Calculations on high quartz (silicon dioxide) with PBE yield a ΔE relative to P3221 of 2.23 meV atom⁻¹.

With LDA, we obtain for selenium [Pm3̄m, No. 221] (remark: doubtful: it includes the strain energy of another functional's geometry) a ΔE relative to P3221 of 71.43 meV atom⁻¹.